formula, symmetry, case, theory, remark, E_vac − E_CBM [eV], measured
HfSSe, -, sheet, GGA-PBEsol, -, 5.03, -
LiCuHBr, No. 160, "(112̄0) facet, d_slab = 7.5 Å", GGA-PBE, -, 2.57, -
Mo4Se7S, R3m, "sheet, 1 layer", DFT-LDA, doubtful, 4.27, -
ordered Ga₀.₅Al₀.₅N, No. 31, "(100) facet, d_slab = 7.9 Å", DFT-LDA, -, 3.93, -
ordered Ca₀.₅Sr₀.₅O₂, No. 97, "(100) facet, d_slab = 4.9 Å", PBE0@PBE, -, 0.75, -
SnSSe, -, sheet, GGA-PBEsol, doubtful, 5.38, -
wurtzite aluminium nitride, No. 186, "(101̄0) facet, d_slab = 10.8 Å", DFT-LDA, -, 3.27, "AlN (wurtzite, P63mc): electron affinity 1.9 eV (298 K)"
indium monoiodide (InI), No. 63, "(001) facet, d_slab = 11.7 Å", HSE, -, 3.42, -
ordered Ge₀.₅Si₀.₅O₂, No. 20, "(110) facet, d_slab = 15.2 Å", GGA-PBEsol, -, 4.41, -
ordered Cd₀.₂Zn₀.₈S, No. 119, "(100) facet, d_slab = 7.8 Å", DFT-LDA, -, 4.03, -
Mg₂ZnO₃, No. 164, "(101̄0) facet, d_slab = 5.2 Å", PBE+rVV10L, -, 4.29, -
InGaSeTe, Cm, "sheet, 1 layer", HSE06@PBE, -, 3.91, -
InGa₃Se₂S₂, No. 6, "sheet, 2 layers thick", GGA-PBE, -, 3.95, -
ordered CdSe₀.₂Te₀.₈, No. 160, "(112̄0) facet, d_slab = 6.8 Å", GGA-PBEsol, -, 3.87, -
potassium fluoride (KF), -, "(001) film, thickness ≈ 14 Å, Rb substituted for the outermost K", DFT-LDA, -, 0.87, -
Zn₂CdHg₃Te₆, No. 8, "(010) facet, d_slab = 6.7 Å", r²SCAN, -, 3.69, -
barium disulfide (BaS₂), No. 63, "(001) facet, d_slab = 6.0 Å", GGA-PBEsol, -, 2.74, -
r-boron nitride, -, "sheet, 3 layers thick", DFT-LDA, doubtful, 2.36, "BN (cubic, F-43m): electron affinity -0.3 eV"
SnGeS₂Se₂, No. 6, "sheet, 1L", r²SCAN+D3(BJ), doubtful, 5.72, -
ordered AlTe₀.₅Se₀.₅, -, sheet, PBE+D3(BJ), doubtful, 3.62, -
plumbous bromide (PbBr₂), No. 64, "sheet, 3 layers thick", r²SCAN, -, 4.15, -
ScGe2SbSe5, P3m1, "sheet, 1 layer", r²SCAN, doubtful, 5.51, -
ZrO2, -, "(101) film, about 15 Å thick", GGA-PBEsol, -, 3.21, -
ordered Sn₀.₂₅Si₀.₇₅, No. 31, "(100) facet, 8.1 Å thick hydrogen-passivated film", r²SCAN, -, 3.46, -